Calculated properties

Compound & Symmetry & Case & Theory & Remark & Result \\
\hline
ZrSi4C5 & P3m1 & - & PBE & - & directionally averaged hole effective mass (harmonic mean) 0.399 m_0 \\
trigonal Mg$_{2}$ZnO$_{3}$ (magnesium zinc oxide) & P$\bar{3}$m1 & ε$_{biax}$ = -1% in the (11$\bar{2}$0) plane & optB88-vdW & - & directionally averaged hole effective mass (harmonic mean) 1.129 m_0; E$_{strain}$ 2.012 meV atom⁻¹; average in-plane stress (tensile positive) -3.323 GPa \\
cubic ordered Na$_{2}$Mo$_{0.5}$W$_{0.5}$O$_{4}$ & F$\bar{4}$3m & -1.2% uniaxial deformation along [110] & PBEsol & doubtful & directionally averaged hole effective mass (harmonic mean) 5.070 m_0 \\
rhombohedral In$_{2}$Al$_{5}$P$_{7}$ (indium aluminum phosphide) & R3m & - & PBEsol & - & directionally averaged hole effective mass (harmonic mean) 0.352 m_0 \\
monoclinic NaLi$_{2}$F$_{3}$ (sodium lithium fluoride) & P2/m & ε$_{biax}$ = -0.5% in the (010) plane & PBE & doubtful & directionally averaged hole effective mass (harmonic mean) 2.563 m_0 \\
B-Nb$_{2}$O$_{5}$ & - & -0.5% uniaxial deformation along [100] & PBE & - & directionally averaged hole effective mass (harmonic mean) 3.468 m_0 \\
rhombohedral NaAgNb$_{2}$O$_{6}$ (sodium silver niobium oxide) & R3 & pressure: 2 GPa & PBEsol & doubtful & directionally averaged hole effective mass (harmonic mean) 2.072 m_0 \\
PbZnS2 & R3m & - & PBE & - & directionally averaged hole effective mass (harmonic mean) 0.639 m_0 \\